Calculated properties

Crystal, Symmetry, System, Method, Remark, Result
elementary step cyclo[CH₂CH₂CH₂CH₂CHCH]* → cyclo[CH₂CH₂CH₂CHCHCH]* + H* on the Ir(211) surface, -, -, harmonic transition-state theory on RPBE//rev-vdW-DF2, -, "log10 of the forward rate constant in s⁻¹ (200 °C) 11.9; log10 of the forward rate constant in s⁻¹ (300 °C) 12.1; log10 of the forward rate constant in s⁻¹ (400 °C) 12.3; log10 of the backward rate constant in s⁻¹ (300 °C, per site at unit coverages) 4.2; log10 of the reaction probability per collision from the gas (300 °C) 0.0"
a-Ga-Zn-O (cation ratio Ga:Zn = 2:1), -, "O atom (neighbours Ga at 1.77 Å (which has 3 O), Zn at 1.96 Å (5 O), Zn at 1.99 Å (4 O); 2.62 Å from the defect) at an O vacancy holding two H (charge +1; as two H on metals; the missing O was bonded to 2 Ga and 1 Zn; nearest metals Zn at 1.8 Å, Ga at 1.9 Å, Ga at 2.2 Å, Ga at 3.0 Å and Ga at 3.3 Å)", r²SCAN, a learned potential made the glass; the structure isn't a minimum in HSE06; this form is never the stable one in HSE06, isotropic ¹⁷O hyperfine coupling -15.2 MHz; principal ¹⁷O hyperfine value (smallest in size) 1.8 MHz; principal ¹⁷O hyperfine value (middle in size) 2.1 MHz; principal ¹⁷O hyperfine value (largest in size) -49.5 MHz
adsorbed atomic chlorine on the pristine β-Si₃N₄(0001) surface, -, coverage 0.67 per nm², HSE06-D3//r2SCAN+rVV10, "not checked against measurements; the surface is metastable, as it has a lower form", adsorption energy (negative if bound) -3.15 eV; adsorption energy (against half a free Cl2 molecule) -1.84 eV
titanium nitride (TiN), Fm3̄m, "open step along [112̄] on the N-terminated (111) surface, unreconstructed, one layer high, from the vicinal (375) surface with terraces 7.4 Å wide, lowest-energy edge termination in PBEsol at midway chemical potentials, whose least coordinated atom is N with 3 neighbours, with 1 fewer N atom per period than the crystal and its terraces would have", GGA-PBEsol, the same calculation in r2SCAN+rVV10 missed its lab check; the unreconstructed terrace may be unstable against steps, "step formation energy per period (chemical potentials midway between the pure elements' limits) -1646 meV; step formation energy per length (chemical potentials midway between the pure elements' limits) -319.3 meV/Å; step formation energy per period (Ti-rich, at pure Ti's chemical potential) -3590 meV; step formation energy per period (N-rich, at pure N's chemical potential) 297 meV"
marcasite-type nickel diantimonide, -, "r2SCAN structure, axes c < a < b", LAK, -, ballistic conductance per area (across the (001) plane) 0.496 ×10¹⁵ S/m²; ballistic conductance per area (across the (100) plane) 0.449 ×10¹⁵ S/m²; ballistic conductance per area (across the (010) plane) 0.438 ×10¹⁵ S/m²; ballistic conductance per area (across the (110) plane) 0.459 ×10¹⁵ S/m²; ballistic conductance per area (across the (101) plane) 0.502 ×10¹⁵ S/m²; ballistic conductance per area (across the (011) plane) 0.483 ×10¹⁵ S/m²
4H-SiC, P63mc, "Al on C's site, in its lowest form at each charge", HSE06, the same atoms are lower as another defect; the spin is unsure; not checked against measurements, "relaxation volume (charge +1, Fermi level at the valence band top) 16.7 Å³; relaxation volume (charge +1, Fermi level at the conduction band bottom) 17.1 Å³; slope of the formation energy with tensile biaxial strain in the (001) plane (charge +1, Fermi level at the valence band top) -369 meV/%; slope of the formation energy with tensile strain under uniaxial stress along [100] (charge +1, Fermi level at the valence band top) -146 meV/%"
a-SiO₂ with a surface OH coverage of 4.1 per nm², -, "reaction HexSH → C6H13S* + H* (by S-H scission, opening one of the surface's Si-O bonds; HexSH = hexanethiol), 1.45 nm² cell, gas at 10 Pa", transition-state theory on optB88-vdW//r2SCAN+rVV10, r2SCAN+rVV10 missed its lab check on sticking probabilities; a lower path may exist; one patch of a glass that a learned potential made; the saddle covers only part of the step; the slab has a lower form; with estimated vibrations, log10 of the rate constant of the reaction from the adsorbed state in s⁻¹ (250 °C) -3.9
glassy AlN, -, "one H2 molecule, at one cell's lowest site, centred 2.04 Å from the nearest atom of the undisturbed glass, closest contact H to N 2.19 Å, at rest", r2SCAN+rVV10, "a learned potential made the glass; bonds of the glass change; for the intact gas, which may also react with the glass", Bader charge of the molecule -0.07 e; bond length in the molecule 0.758 Å; largest displacement of an atom of the glass 0.56 Å; strain energy of the glass 0.08 eV
H interstitial defect in amorphous Ga₂O₃, -, "180-atom sample no. 3, Fermi level at the conduction band minimum, against ½H2", r²SCAN, a learned potential made the glass; not checked against measurements; includes a lasting rearrangement of the glass, "formation energy at the most stable site (charge -1, as a hydroxyl beside two trapped electrons) 0.33 eV"
HF-induced splitting of the Si–N bond in a water-solvated silicon nitride cluster (Si(OH)₃-NHSi(OH)₃), -, "3 further explicit waters, etchant at 1 mol/L, associative path", LC-ωPBE-D3(BJ)/SMD//B3LYP-D4, this method missed its lab check; the change with temperature is unreliable; ωB97M-V's Si-N barriers are far below those from measured etch rates, "log10 of the Eyring rate per bond in s⁻¹ (80 °C, 1 mol/L of etchant) 4.5"
a 3-layer stack of WSi2N4 in AbBcBbA BcCaCcB CbBaBbC stacking, -, "sites lettered from the bottom, anions in capitals", optB86b-vdW, not checked against measurements, mean electrostatic potential at layer 2's atoms minus layer 1's (from the bottom) 142.8 mV; mean electrostatic potential at layer 3's atoms minus layer 2's (from the bottom) -0.5 mV
interstitial-type O defect near the boundary of non-crystalline Al₂O₃ on non-crystalline InGaZnO₄, -, "0.8 Å into the amorphous InGaZnO4 from interface 1, bonded to 1 O at charge +2, bonded to 1 Al + 1 Ga + 1 Zn at charge -2", HSE06, one site in one model; a metastable level; the glass itself may hold the carrier; includes a wider rearrangement of the stack; the defect moves or rebonds away from this site; not converged with the cell's size; this method missed its lab check; includes rebonding, mass-weighted displacement ΔQ between the charge states (0/-1) 36.1 amu^½ Å
regular Hf-O bond near the interface of orthorhombic Hf0.5Zr0.5O2(100) on amorphous SiO2, -, "0.2 Å into the orthorhombic Hf0.5Zr0.5O2 from interface 1, total charge 0, reaction: among the atoms of Hf-O + H2O, a step that breaks Hf-O, O-Si and O-H and forms O-H", HSE06, one path at one site in one model; not checked against measurements, energy of the initial state relative to the neutral site alone and H2O in the gas -0.85 eV; energy of the final state relative to the neutral site alone and H2O in the gas -0.59 eV
amorphous InGaZnO₄ with a low mass density of 5.53 g cm⁻³, -, "Zn atom (bonded to 4 O; 3.31 Å from the defect) at an O vacancy holding one H (charge +1; as H on metal; the missing O was bonded to 3 In and 1 Zn; nearest metals In at 1.8 Å, In at 2.5 Å, In at 2.8 Å, In at 2.9 Å and Zn at 3.0 Å)", r²SCAN, such values missed their lab check; a learned potential made the glass, quadrupole coupling C_Q of ⁶⁷Zn -25.3 MHz; field-gradient asymmetry η 0.73
Co, P63/mmc, "in compression along [0001], other stresses relaxed", GGA-PBEsol, -, "magnetic moment (per 2-atom cell, at 0% compressive strain) 3.14 μB; magnetic moment (per 2-atom cell, at 0.8% compressive strain) 3.13 μB; magnetic moment (per 2-atom cell, at 2% compressive strain) 3.11 μB; magnetic moment (per 2-atom cell, at 4% compressive strain) 3.08 μB; magnetic moment (per 2-atom cell, at 6% compressive strain) 3.06 μB; magnetic moment (per 2-atom cell, at 8% compressive strain) 3.02 μB"
a-In-Zn-O (cation ratio In:Zn = 1:3), -, "Zn atom (bonded to 5 O; 3.90 Å from the defect) at an O vacancy (charge 0; the missing O was bonded to 1 In and 3 Zn; nearest metals Zn at 1.6 Å, Zn at 1.8 Å, In at 1.9 Å, Zn at 3.1 Å and Zn at 3.2 Å)", LAK on r2SCAN geometries, such values missed their lab check; a learned potential made the glass; it may ionize in a larger cell, quadrupole coupling C_Q of ⁶⁷Zn -17.0 MHz